formula; symmetry; case; theory; Voronoi atomic spin population ρ [electrons]
4H-carborundum; P63mc, #186; complex of a carbon monovacancy and a vanadium substitutional on silicon, 4H polytype, charge +2, spin 1/2, on the hexagonal site of C and the quasi-cubic site of Si, about Cs symmetry, nucleus: Si with 4 C at 1.88 to 1.91 Å, 3.31 Å from the atom with the most spin; DD-PBE0 on HSE06 geometries; 0.009
baddeleyite-type hafnium(IV) oxide; -; La_Hf-C_O, charge +2, spin 1/2, on the O site with 3 Hf at a mean 2.08 Å, about C1 symmetry, nucleus: C with 2 O at 1.40 to 1.42 Å and 2 Hf at 2.37 to 2.47 Å, part of the defect and with the most spin; r2SCAN on HSE06 geometries; 0.621